Simulation summary

Formula & Symmetry & System & Theory & δ(Sn) relative to CaSnO₃ or SnO₂ [mm/s] & Electric quadrupole splitting at the tin nucleus [mm/s] & Electric field gradient Vzz at Sn [×10²¹ V/m²] & ηQ(Sn) \\
\hline
AgGa₄Sn & C2/m, No. 12 & 119Sn Mössbauer spectrum & r2SCAN & 2.11 & 0.55 & -6.20 & 0.67 \\